Computed values

## orthorhombic TiAl5(010) slab [Cmmm, No. 65], 12.5 Å thin film
DFT (r2SCAN) results
vacuum work function: 4.32 eV

## orthorhombic copper germanium selenide, platinum at the germanium position (Pt_Ge), 1 of 5 replaced
DFT (r2SCAN) results
electronic DOS in a window of about ±0.4 eV centered on the Fermi energy: 0.279 states/eV per atom

## rhombohedral Pt3Zn2(10-11) slab [R-3m, No. 166], 4.8 Å thin film
DFT (LDA) results
vacuum work function: 4.93 eV

## Nb3MoRu2, (010)-oriented film, t_film ≈ 13 Å, surface ∥ parent {110}_cubic, outermost Ru → Ir
DFT-PBEsol results
vacuum work function: 4.52 eV

## trigonal Ta2V2CN3 [P3m1, No. 156], neutral interstitial carbon (C_i), 32-atom supercell
vdW-DF2 results
electronic DOS in a window of about ±0.4 eV centered on the Fermi energy: 0.595 states/eV per atom

## triclinic Sb6S2Se4Te3 [P1, No. 1], neutral missing sulfur atom (v_S) (site 1 of 2), 30-atom supercell
HSE06+D3(BJ) results
theoretical width of the largest electronic gap close to EF: 0.431 eV
theoretical E_LUMO − E_HOMO: 0.431 eV

## Sr2Au3Al6 [P-62m], (10-10) surface, 13.7 Å film
DFT-PBEsol results
vacuum work function: 3.29 eV

## hexagonal La2PdCuGe2(11-20) slab [P-6m2, No. 187], 4.3 Å thin film
DFT (LDA) results
vacuum work function: 4.04 eV

## tetragonal Zn2Ga [I4/mmm, No. 139], indium at the gallium position (In_Ga), 1 of 9 replaced
r²SCAN+SOC results
ΔE_sub: 0.23 eV

## tetragonal TiMoCu [P4/nmm, No. 129], zirconium at the titanium position (Zr_Ti), 1 of 8 replaced
DFT-PBEsol results
ΔE_sub: 0.34 eV

## tetragonal Ba2MgZn3Al4 [P-4m2, No. 115], neutral missing zinc atom (v_Zn) (5-fold site), 30-atom supercell
DFT (r2SCAN) results
average nearest-neighbor outward relaxation at the defect site: 0.191 angstrom
max. displacement of host atoms: 0.761 angstrom

## cubic ordered Sr0.25Ca0.75O [Pm-3m, No. 221], lutetium at the strontium position (Lu_Sr), 1 of 4 replaced
hybrid DFT (HSE06) results
remark: doubtful
net spin magnetisation per cell: 0.000 Bohr magnetons
highest spin moment of any atom: 0.000 Bohr magnetons

## LaAu2ZnAl2 [C2/m], Cd substituting for Au, 1 in 8
GAM results
electronic DOS in a window of about ±0.4 eV centered on the Fermi energy: 0.510 states/eV per atom

## BaSi2 [P6/mmm], Cs substituting for Ba, 1 in 12
DFT-PBEsol results
electronic DOS in a window of about ±0.4 eV centered on the Fermi energy: 0.530 states/eV per atom

## rhombohedral MgY3Zn4 [R-3m, No. 166], neutral yttrium antisite on the zinc site (Y_Zn) (14-fold site), 32-atom cell, μi = μi(pure element)
DFT (LDA) results
remark: doubtful: it includes the strain energy of another functional's geometry
energy of formation: 1.32 eV

## orthorhombic AgInBi(100) slab [Immm, No. 71], 6.2 Å thin film
HSE03 results
theoretical band gap: 0.00 eV